DFT results

DFT-PBEsol predicts that a single V adatom on the Ti(0001) surface (remark: the same calculation in r2SCAN+rVV10 missed its lab check on barriers; the program warned about an electronic state) has a lowest-barrier direction's hop activation energy of 0.062 eV.

r2SCAN+rVV10//rev-vdW-DF2 predicts that HI* → H* + I* on I-precovered Mo(321) (6.3 I atoms/nm²) (surface cell area 1.11 nm²) (remark: the same calculation in rev-vdW-DF2 missed its lab check on clean surfaces' barriers) has an E_a of the reverse step, with the products adsorbed apart as the reference of 2.13 eV.

DD-r2SCAN gives a H–vacancy defect pair (Hᵢ–Vac_C) in 4H-silicon carbide (at the h site of C, total magnetic moment 0 μ_B for q = +3 and 1 μ_B for q = +2, metastable configuration for q = +3) (remark: one charge is never the lowest (negative U); one vibration describes it poorly; such values missed their lab check) a HR factor, q = +3, starting at the q = +2 geometry of 11, an energy of the effective phonon mode at charge +3, 1D configuration coordinate for the +3/+2 transition of 59 meV, a HR factor, q = +2, starting at the q = +3 geometry of 6.0 and an energy of the effective phonon mode at charge +2, 1D configuration coordinate for the +3/+2 transition of 132 meV.

r2SCAN+rVV10 gives a tungsten vacancy near the interface of amorphous HfO₂ on monolayer WS₂ (3.1 Å from interface 2 on the monolayer WS₂ side, 6-fold S-coordinated site) (remark: one site in one model; includes a wider rearrangement of the stack; not converged with the cell's size; the same calculation in HSE06 missed its lab check) a trap level E_t(+3/+2) measured from E_V of the WS₂ monolayer of 0.17 eV.